r2SCAN+rVV10 with independent particles and G0W0's gap run on orthorhombic AlOBr in Pmmn finished: independent-particle electronic dielectric constant = 3.16
r2SCAN with independent particles and HSE06's gap run on monoclinic AcTeBr in P2_1/c finished: independent-particle electronic dielectric constant = 5.14, V-number = 9.7, spread of the absorption onset energy E_onset between polarisations = 0.57 eV, photovoltaic efficiency limit for an absorber thickness of 500 nm = 5.2 %, absorption coefficient at 589 nm = 0.00 per μm
r2SCAN+rVV10 with independent particles and r2SCAN+rVV10's gap run on rhombohedral RbGeI3 in R3m finished: independent-particle electronic dielectric constant = 7.61, spread of the absorption onset energy E_onset between polarisations = 0.25 eV
r2SCAN+rVV10 with independent particles and HSE06's gap run on Ge2SbTe3Cl in R3m finished: independent-particle electronic dielectric constant = 25.63, spread of the absorption onset energy E_onset between polarisations = 0.28 eV, absorption coefficient at 589 nm = 72.48 per μm
r2SCAN+rVV10 with independent particles and HSE06's gap run on Li3LuF6 in R3, gap: HSE06, wavelength: 589, thickness: 500 finished: independent-particle electronic dielectric constant = 2.11
r2SCAN with independent particles and r2SCAN's gap run on K2Zn3SiAs4 in C222 finished: independent-particle electronic dielectric constant = 9.23, spread of the absorption onset energy E_onset between polarisations = 0.05 eV
r2SCAN with independent particles and HSE06's gap run on tetragonal ScSBr in P4_2/mmc finished: independent-particle electronic dielectric constant = 5.25, spread of the absorption onset energy E_onset between polarisations = 0.11 eV, photovoltaic efficiency limit for an absorber thickness of 500 nm = 2.6 %, absorption coefficient at 589 nm = 0.00 per μm
an independent-particle absorption spectrum (r2SCAN+rVV10, shifted to HSE06's gap) run on LiYSe2 in Cm finished: independent-particle electronic dielectric constant = 6.15, static birefringence Δn (IPA) = 0.063, static refractive index in the independent-particle approximation = 2.48, spread of the absorption onset energy E_onset between polarisations = 0.40 eV, theoretical absorption onset relative to the band gap = 1.35 eV
r2SCAN+rVV10 with independent particles and HSE06's gap run on rhombohedral perovskite CsGeI3 finished: independent-particle electronic dielectric constant = 6.83, spread of the absorption onset energy E_onset between polarisations = 0.27 eV, absorption coefficient at 589 nm = 12.73 per μm
r2SCAN+rVV10 with independent particles and G0W0's gap run on β-TeI finished: independent-particle electronic dielectric constant = 11.43, spread of the absorption onset energy E_onset between polarisations = 0.10 eV, photovoltaic efficiency limit for an absorber thickness of 500 nm = 19.8 % [observed: TeI (α, P-1): electronic permittivity 12]
r2SCAN with independent particles and HSE06's gap run on Hg3TiMoO2F8 in P21 finished: independent-particle electronic dielectric constant = 4.00, V-number = 8.3, spread of the absorption onset energy E_onset between polarisations = 0.12 eV, absorption coefficient at 589 nm = 0.00 per μm
r2SCAN+rVV10 with independent particles and HSE06's gap run on triclinic Hg4SbCl5 in P1 finished: independent-particle electronic dielectric constant = 7.01, spread of the absorption onset energy E_onset between polarisations = 1.03 eV, photovoltaic efficiency limit for an absorber thickness of 500 nm = 27.8 %
r2SCAN+rVV10 with independent particles and HSE06's gap run on Sn2TeI2 in R-3m finished: independent-particle electronic dielectric constant = 12.41, spread of the absorption onset energy E_onset between polarisations = 0.09 eV, absorption coefficient at 589 nm = 14.49 per μm
r2SCAN with independent particles and HSE06's gap run on monoclinic MgAsS3 in C2/m finished: independent-particle electronic dielectric constant = 5.53, V-number = 13.9, spread of the absorption onset energy E_onset between polarisations = 0.12 eV, absorption coefficient at 589 nm = 0.00 per μm
r2SCAN+rVV10 with independent particles and HSE06's gap run on rhombohedral As2Se3 in R-3m finished: independent-particle electronic dielectric constant = 28.80, spread of the absorption onset energy E_onset between polarisations = 0.04 eV, absorption coefficient at 589 nm = 71.35 per μm [observed: As2Se3 (phase not stated): electronic permittivity 8.8 (along c, 300 K)]
r2SCAN+rVV10 with independent particles and HSE06's gap run on orthorhombic InOF in Pmn2_1 finished: independent-particle electronic dielectric constant = 3.14, V-number = 22.3, spread of the absorption onset energy E_onset between polarisations = 0.75 eV, photovoltaic efficiency limit for an absorber thickness of 500 nm = 3.1 %, absorption coefficient at 589 nm = 0.00 per μm